Simulation summary

We ran r2SCAN+rVV10 on the reaction O-H* + HfCl4 → O-HfCl3* + HCl at a full inhibitor layer of pyridine (bound by pyridine + H* → C5H6N*; 1.4 per nm²), less one molecule per cell, on amorphous TiO2 with 4.1 OH per nm² (1.46 nm² cell) (remark: one patch of a glass that a learned potential made) and found that its reacting H-Cl distance at the transition state is 1.40 angstrom, its reacting Hf-O distance at the transition state is 2.06 angstrom, its reacting O-H distance at the transition state is 1.43 angstrom and its reacting Hf-Cl distance at the transition state is 3.05 angstrom. We ran r2SCAN+rVV10 on the reaction O-H* + MoCl5 → O-MoCl4* + HCl at a full inhibitor layer of trichloro(propyl)silane (bound by Si(nPr)Cl3 + H* → SiC3H7Cl2* + HCl; 2.7 per nm²) on OH-terminated amorphous Al₂O₃ (7.2 OH nm⁻²) (1.11 nm² cell) (remark: one patch of a glass that a learned potential made; the slab has a lower form) and found that its reacting H-Cl distance at the transition state is 1.44 angstrom, its reacting Mo-O distance at the transition state is 1.83 angstrom, its reacting O-H distance at the transition state is 1.35 angstrom and its reacting Mo-Cl distance at the transition state is 2.70 angstrom. When the reaction O-H* + HfCl4 → O-HfCl3* + HCl at a full inhibitor layer of methanesulfonic acid (bound by MeSO3H + OH* → CH3SO3* + H2O; 3.4 per nm²) on amorphous SiO2 with 4.1 OH per nm² (1.45 nm² cell) is calculated with r2SCAN+rVV10 (remark: one patch of a glass that a learned potential made; the slab has a lower form), the reacting H-Cl distance at the transition state is 1.32 angstrom, the reacting Hf-O distance at the transition state is 2.16 angstrom, the reacting O-H distance at the transition state is 1.76 angstrom and the reacting Hf-Cl distance at the transition state is 2.80 angstrom. When the reaction [C2H4O]H* + MoO2Cl2 → [C2H4O]MoO2Cl* + HCl at a full inhibitor layer of ethanol (bound by EtOH → C2H5O* + ½ H2; 4.2 per nm²) on bare platinum(111) (1.67 nm² cell) is calculated with r2SCAN+rVV10 (remark: an unconfirmed saddle; the reference layer relaxed to a lower form), the reacting H-Cl distance at the transition state is 1.43 angstrom, the reacting Mo-O distance at the transition state is 2.01 angstrom, the reacting O-H distance at the transition state is 1.37 angstrom and the reacting Mo-Cl distance at the transition state is 2.93 angstrom. When the reaction O-H* + HfCl4 → O-HfCl3* + HCl at a full inhibitor layer of trimethoxy(propyl)silane (bound by Si(nPr)(OMe)3 + H* → SiC5H13O2* + CH4O; 2.3 per nm²) on hydroxylated (1̄11) surface of monoclinic ZrO₂, with 4.5 bridging OH groups per nm² (1.33 nm² cell) is calculated with r2SCAN+rVV10 (remark: other bonds change too), the reacting H-Cl distance at the transition state is 1.34 angstrom, the reacting Hf-O distance at the transition state is 2.11 angstrom, the reacting O-H distance at the transition state is 1.74 angstrom and the reacting Hf-Cl distance at the transition state is 2.69 angstrom. When the reaction O-H* + HfCl4 → O-HfCl3* + HCl at a full inhibitor layer of trimethoxy(propyl)silane (bound by Si(nPr)(OMe)3 + H* → SiC5H13O2* + CH4O; 1.6 per nm²), less one molecule per cell, on amorphous Ta2O5 with 4.7 OH per nm² (1.27 nm² cell) is calculated with r2SCAN+rVV10 (remark: one patch of a glass that a learned potential made; the slab has a lower form), the reacting H-Cl distance at the transition state is 1.35 angstrom, the reacting Hf-O distance at the transition state is 2.23 angstrom, the reacting O-H distance at the transition state is 1.65 angstrom and the reacting Hf-Cl distance at the transition state is 2.79 angstrom. We ran r2SCAN+rVV10 on the reaction [C2H4S2]H* + MoO2Cl2 → [C2H4S2]MoO2Cl* + HCl at a full inhibitor layer of 1,2-ethanedithiol (bound by ethanedithiol + NH2* → C2H5S2* + NH3; 3.4 per nm²) on amorphous Si3N4 with 4.3 NH2 and 4.3 NH per nm² (1.16 nm² cell) (remark: one patch of a glass that a learned potential made; the reference layer relaxed to a lower form; the slab has a lower form) and found that its reacting H-Cl distance at the transition state is 1.42 angstrom, its reacting Mo-S distance at the transition state is 2.53 angstrom, its reacting S-H distance at the transition state is 1.81 angstrom and its reacting Mo-Cl distance at the transition state is 2.90 angstrom. When the reaction [C6H5N]H* + TaCl5 → [C6H5N]TaCl4* + HCl at a full inhibitor layer of aniline (bound by aniline → C6H6N* + ½ H2; 2.6 per nm²) on bare molybdenum(110) (1.54 nm² cell) is calculated with r2SCAN+rVV10, the reacting H-Cl distance at the transition state is 1.44 angstrom, the reacting Ta-N distance at the transition state is 1.90 angstrom, the reacting N-H distance at the transition state is 1.53 angstrom and the reacting Ta-Cl distance at the transition state is 3.79 angstrom. We ran r2SCAN+rVV10 on the reaction O-H* + HfCl4 → O-HfCl3* + HCl at a full inhibitor layer of ethanethiol (bound by EtSH + OH* → C2H5S* + H2O; 3.3 per nm²), less one molecule per cell, on OH-terminated amorphous HfO₂ (6.7 OH nm⁻²) (1.19 nm² cell) (remark: one patch of a glass that a learned potential made) and found that its reacting H-Cl distance at the transition state is 1.31 angstrom, its reacting Hf-O distance at the transition state is 1.93 angstrom, its reacting O-H distance at the transition state, shortest of 3 is 0.97 angstrom, its longest reacting O–H bond distance in the transition-state structure, of 3 is 2.46 angstrom and its reacting Hf-Cl distance at the transition state is 2.83 angstrom.